GaBAsSb in R3m, at 1 GPa | RPBE | mean density of states in a window of roughly ±0.2 eV centred on EF: 0.373 states/eV per atom